Calculated properties

CuPSn (P-62m) by PET-OMAD-S (machine-learned potential) => Hill shear modulus 18.05 GPa, E_VRH 50.75 GPa, elastic tensor component C11 115.8 GPa, elastic tensor component C12 77.69 GPa, elastic tensor component C13 79.25 GPa, elastic tensor component C33 103.2 GPa
ScZnZr2 (P4mm), on the lattice of MgScZr2 by LAK => N(E) within ~0.2 eV of EF 1.042 states/eV per atom, mean magnitude of the group velocity on the Fermi surface 2.114 10⁵ m/s
Ga2LaMg (P4/mmm) by PBEsol => calculated band gap Eg 0.00 eV
BaPd3Ga2 (P6/mmm) by BEEF-vdW (remark: without LO-TO splitting) => maximum zone-center phonon frequency (no LO-TO splitting) 200 1/cm
Rb2Cd2SSe2 (C2/m) by PBEsol => Hill shear modulus 9.76 GPa, E_VRH 25.60 GPa, Poisson's ratio νH in the Hill approximation 0.311, polycrystalline P-wave velocity 2.800 km/s, polycrystalline transverse sound velocity 1.466 km/s
Mg6InSn (P4/mmm) by SevenNet-l3i5 (machine-learned potential) (remark: without LO-TO splitting) => maximum zone-center phonon frequency (no LO-TO splitting) 203 1/cm
NiP4Rh3Ru4 (P-43m) by r2SCAN (remark: doubtful) => N(E) within ~0.4 eV of EF 0.688 states/eV per atom
AlP (P42/mnm), +0.5% biaxial strain in the (100) plane by RS-DDH => calculated band gap Eg 2.51 eV [experimental value: unstrained AlP (zincblende, F-43m): band gap = 2.52 eV (300 K, indirect)]